{"compound": "Cs4Mg2SbAsI2", "space_group": "#1", "method": "DFT (LDA)", "ΔH_mix relative to Cs2MgAsI (Ima2) and Cs2MgSbI (Ima2) [meV per atom]": -0.865}